Calculated properties

surface reaction H2(ad) → 2 H(ad) on Ru(0001) with coadsorbed CO (9.8 nm⁻²), 1.02 nm² cell by r2SCAN+rVV10//rev-vdW-DF2 (remark: the same calculation in rev-vdW-DF2 missed its lab check on clean surfaces' barriers) => activation barrier from the adsorbed reactant 0.06 eV, reverse activation barrier from the separately adsorbed products 0.72 eV, energy of the transition state relative to the gas-phase reactant -0.43 eV, energy of the transition state less that on the clean surface, both relative to the gas 0.24 eV
Si dangling bond (backed by two O and one Ge) with added OH near the interface of SiO2 on Ge(001), 1.1 Å into the amorphous SiO2 from interface 2 by DFT-r2SCAN (remark: one site in one model; shallow levels aren't counted; a lower structure may be missing) => stable charge across the gap of Ge 0.00 e
amorphous-phase AlOF, ligand transfer F* + SiHCl(CH3)2 → Cl* + SiHF(CH3)2, which hands Cl to a top Al atom (originally bonded to 4 F and 2 O), 1.39 nm² cell by HSE06-D3(BJ)//r2SCAN+rVV10 (remark: r2SCAN+rVV10 missed its lab check on barriers; one site of one small amorphous model; the starting site has a lower form) => activation barrier (from the adsorbed state) 1.23 eV, transition-state energy (relative to the separated reactants) 0.37 eV, reverse barrier (from the adsorbed products) 1.63 eV, overall barrier (largest rise from any state to a later one, desorption included) 1.23 eV
vacant O site in amorphous In–Ga oxide (In:Ga = 1:1), 180-atom sample no. 4 by DD-PBE0 + transition-state theory with r2SCAN prefactors (remark: a learned potential made the glass; not checked against measurements; corrected for the glass's own relaxation) => activation energy of the defect's diffusivity (charge +2, 100 to 400 °C) 1.64 eV, log10 of the diffusivity's Arrhenius prefactor in cm²/s (charge +2, 100 to 400 °C) -0.8
Cl-covered Si(100)-p(2×1) with all dimers doubly occupied (one Cl per dimer Si), C atom (bonded to H, C and N; one of 2 alike) of intact adsorbed 1,3-dimethylimidazol-2-ylidene, coverage 0.85 per nm² by r2SCAN ΔSCF on r2SCAN+rVV10 geometries (remark: a bond of the surface opens; less sure, as electrons probably drifted into a level that the hole pulls down) => core-level C 1s binding energy (from the vacuum level of the adsorbate-free surface, calibrated to one measured line) 291.83 eV
hydroxylated α-Al2O3(0001) slab carrying 15.3 bridging OH groups per square nanometer of surface, surface O atom (bonded to 2 Al, and to Zr of the adsorbate; level with the adsorbate-free surface's top heavy atom; one of 2 alike) beside the adsorbed product of the step O-H* + O-Zr(NMe2)3* → (O)2Zr(NMe2)2* + HNMe2 (earlier: Zr(NMe2)4 binds at O-H and loses NMe2 as HNMe2), coverage 0.73 per nm² by HSE06 ΔSCF on r2SCAN+rVV10 geometries (remark: its lab check passed, but had no case like this; the product may have lower forms) => core-level O 1s binding energy (from the vacuum level of the adsorbate-free surface, calibrated to one measured line) 533.94 eV, core-level O 1s binding-energy shift (relative to the substrate's own line) -0.21 eV
gaseous Li(allyl), name: (allyl)lithium by r2SCAN-D4//ωB97X-D3(BJ) (remark: not checked against measurements) => vertical ionization energy 6.73 eV, adiabatic ionization energy 6.34 eV
Σ35 (513)[11-2] symmetric tilt grain boundary in rock-salt TiN by r2SCAN + Landauer transport (remark: this method missed its lab check on pure metals' clean boundaries; may not be converged) => specific resistance 0.973 fΩ m², mean electron reflection probability 55.0 %, Landauer conductance per area 0.5649 ×10¹⁵ S/m²
rearranged model of OH-containing a-InGaZnO4 with HCl adsorbed at an areal density of 1.7 nm⁻², reaction HCl(g) → HCl(surface, split or whole), 1.16 nm² cell by RPBE//r2SCAN+rVV10 (remark: not checked against measurements; a rebuilt layer, which a real surface needn't reach; one patch of a glass that a learned potential made) => mean reaction energy (from zero up to this coverage) -1.24 eV, mean reaction energy (from 0.9 per nm² up to this coverage) -1.13 eV
AlH(CH3)2* dissociation to AlH(CH3)* and CH3* on the Al-terminated RuAl(100) surface at a precoverage of 22.3 Ru nm⁻², 1.07 nm² cell by rev-vdW-DF2 (remark: this method missed its lab check on clean surfaces' barriers; a bond is so stretched that an adsorbate may be little more than its pieces; the program warned about an electronic state; an adsorbed state may be short-lived; it may split as it lands; the barrier may be far too high, as the path may not begin at the reactant's lowest pose; the layer is metastable; further bonds break past the saddle) => activation barrier from the adsorbed reactant 0.34 eV
Hf0.5Zr0.5O2/SiO2 gate stack on Si(001), Zr atom (bonded to 7 O at 2.03 to 2.36 Å; 3.0 Å into the amorphous Hf0.5Zr0.5O2 from the SiO2/Hf0.5Zr0.5O2 interface nearest the channel's lower face) in a stack by r2SCAN ΔSCF on HSE06 geometries (remark: atoms' shifts narrowly missed their lab check; one small model of the interface; a final state kept from drawing electrons into an empty level) => core-level Zr 3d binding-energy shift (relative to the mean line inside the amorphous Hf0.5Zr0.5O2) 0.27 eV
water-induced Ge–Si bond scission in aqueous Ge(SiH3)2F-SiH3 (a molecular model of SiGe), 3 further explicit waters, in pure water, associative path by ωB97M-V/SMD//B3LYP-D4 (remark: this method missed its lab check; no saddle was found, so a constrained structure stands in for it) => Gibbs energy of the first transition state relative to the separated reactants (Ge-O forms, 25 °C) 29.6 kJ/mol
fragmentation of an isolated PH(SiH3) molecule into PH⁻ and SiH3 upon electron attachment by PBE0-D3(BJ)//ωB97X-D3(BJ) (remark: not checked against measurements) => thermochemical threshold energy at 0 K 1.86 eV
interstitial Ga in a-SiCN:H with 39 at.% H, charge 0, mean over cells by r2SCAN+rVV10 on r2SCAN geometries (remark: not checked against measurements; the glass is a bond-switching model; a lower path may be missing; charge or spin leaves the guest in some cells) => barrier to migrate 10 Å from its lowest site 1.74 eV
TiCl adsorbed on the silicon-terminated (021) face of the C49 polymorph of TiSi2 (a axis shortest, b axis longest) by optB88-vdW//rev-vdW-DF2 (remark: the same calculation in rev-vdW-DF2 missed its lab check) => formation energy (against Ti(s), HCl(g) and H2(g)) -2.69 eV
amorphous In-Ga-Zn oxide (In:Ga:Zn = 10:1:1), In atom (with a share of the trapped electrons; neighbours O at 2.15, 2.23 and 2.29 Å; nearest metal Zn at 2.72 Å; 3.75 Å from the defect) at interstitial H (charge -1; as a hydroxyl; nearest metals Zn at 2.5 Å, In at 2.6 Å, In at 2.7 Å, In at 3.4 Å and In at 3.6 Å) by LAK on r2SCAN geometries (remark: such values missed their lab check, which had only other elements; a learned potential made the glass; it may ionize in a larger cell; metals trap two of the electrons, and in HSE06 such forms are almost never as stable as charge +1; includes a lasting rearrangement of the glass) => quadrupole coupling C_Q of ¹¹⁵In -289 MHz, field-gradient asymmetry η 0.40
reaction Rh(Me-amd)(CO)2* → Rh(Me-amd)(CO)* + CO* on Al/Rh-terminated RhAl(110), Me-amd: N,N'-dimethylacetamidinate by RPBE//rev-vdW-DF2 (remark: this method puts whole depositions too far uphill) => reaction energy (each species adsorbed separately) -0.70 eV
a free-standing (100) film of 6 cation layers cut from polar orthorhombic (Pca21) HfO2, polar axis c, with 1 H2O taken up on each face per 25 Å² cell by r2SCAN+rVV10 (remark: not checked against measurements; sensitive to the arrangement of H; the k-mesh can miss a band edge) => ionisation energy (mean of both faces) 7.09 eV, electron affinity (mean of both faces) 2.20 eV, computed band gap (counting any surface states) 4.89 eV
4H-SiC, vacancy–B complex (V(Si)–B(C)), 4H polytype, charge -3, on the Si site with 4 C at 1.88 to 1.89 Å and the C site with 4 Si at 1.88 to 1.90 Å by DFT-r2SCAN (remark: such values missed their lab check; the frozen core may make Si's shifts 10 to 20% too large) => initial-state Si 2p binding-energy shift from the perfect crystal (mean over 3 atoms 2.4 Å from the defect's centre) -1.59 eV, initial-state Si 2p binding-energy shift from the perfect crystal (mean over 4 atoms 3.2 Å from the defect's centre, the lower in value of 2 sorts there) -1.52 eV, initial-state Si 2p binding-energy shift from the perfect crystal (mean over 2 atoms 3.2 Å from the defect's centre, the higher in value of 2 sorts there) -1.45 eV, initial-state Si 2p binding-energy shift from the perfect crystal (mean over 3 atoms 3.8 Å from the defect's centre) -1.37 eV
SiICH2CHCH2* → CH2CHCH2* + SiI* step on the Ni-terminated (100) facet of δ-Ni2Si, indexed with b < a < c by harmonic transition-state theory on rev-vdW-DF2 (remark: this method missed its lab check on barriers; a bond is so stretched that an adsorbate may be little more than its pieces; the saddle has no imaginary mode on a rigid slab; an earlier saddle may be higher) => log10 of the backward rate constant in s⁻¹ (300 °C, per site at unit coverages) 6.9
Zr-substituted rutile TiO2 (1 Zr_Ti per 8-f.u. cell), (110) film clamped to the lattice of SnO2, space group Cm, the ideal rutile cell's axes a ≤ b by DFT (LDA) (remark: not checked against measurements; functionals give different space groups; for one orientation of the dopants) => lattice constant a 4.575 Å, lattice constant b 4.575 Å, lattice constant c 3.192 Å, volume per formula unit 33.31 Å³, largest deviation of a cell angle from 90° 4.3 degrees
gaseous HfCl3(NHtBu)⁺, doublet, cation of: (tert-butylamido)trichlorohafnium by ωB97X-D3(BJ) => Hirshfeld charge on the Hf atom 0.76 e, least positive Hirshfeld charge on one Cl atom -0.10 e, most positive Hirshfeld charge on one Cl atom -0.09 e, Hirshfeld charge on the tert-butylamido ligand 0.54 e, Hirshfeld spin population on the Hf atom 0.04, lowest Hirshfeld spin population on one Cl atom 0.00
HfF4 on unpassivated, bare W(110), coverage 0.88 per nm², intact by r2SCAN+rVV10 (remark: this method missed its lab check) => adsorption energy (negative if bound) -2.18 eV
gas-phase ligand exchange NbH3Cp2 + Al(CH3)3 → NbH2(CH3)Cp2 + AlH(CH3)2 by transition-state theory with Eckart tunneling on ωB97M-V//ωB97X-D3(BJ) (remark: not checked against measurements) => log10 of the reaction probability per collision (100 °C, high-pressure limit) -22.2, log10 of the reaction probability per collision (200 °C, high-pressure limit) -18.8, log10 of the reaction probability per collision (300 °C, high-pressure limit) -16.6, log10 of the reaction probability per collision (400 °C, high-pressure limit) -15.0